* 4H-SiC, at 2.5 GPa: DFT (PBEsol) elastic stiffness constant C33 561.2 GPa, elastic stiffness constant C44 158.3 GPa, ν (Hill average) 0.181, polycrystalline longitudinal elastic wave velocity vl 12.17 km/s, transverse wave speed cT in a polycrystalline solid 7.595 km/s, elastic-constant Debye temperature TD 1148 K; vs measured: SiC (4H, P63mc) at ambient pressure: C33 547 GPa (single crystal, Brillouin scattering), Poisson's ratio 0.14 (single crystal, 298 K), longitudinal speed of sound 13.5 km/s, Debye temperature 1300 K (300 K); SiC (hexagonal (4H, 6H), P63mc) at ambient pressure: C44 169 GPa (single crystal, one value given for both 4H and 6H); SiC (phase not stated) at ambient pressure: transverse speed of sound 7.49 km/s
* MgNi2P2 in I4/mmm: DFT (PBEsol) elastic stiffness constant C33 268.0 GPa, elastic stiffness constant C44 39.85 GPa, free-carrier plasma energy averaged over all directions 5.059 eV, in-plane Drude plasma frequency 4.712 eV, unscreened plasma frequency along c 5.691 eV, ⟨ρλ⟩ (orientational average) 10.98 10⁻¹⁶ Ω m²
* LuCoIrGe2 in I-4m2: HSE06 hybrid DFT elastic stiffness constant C33 277.5 GPa, elastic stiffness constant C44 84.90 GPa, ν (Hill average) 0.272, polycrystalline longitudinal elastic wave velocity vl 4.830 km/s, transverse wave speed cT in a polycrystalline solid 2.704 km/s, elastic-constant Debye temperature TD 353.9 K
* Cs4RbCuO2Se in P4/mmm: DFT (PBEsol) elastic stiffness constant C33 46.30 GPa, elastic stiffness constant C44 4.99 GPa, ν (Hill average) 0.341, polycrystalline longitudinal elastic wave velocity vl 2.739 km/s, transverse wave speed cT in a polycrystalline solid 1.346 km/s, elastic-constant Debye temperature TD 139.0 K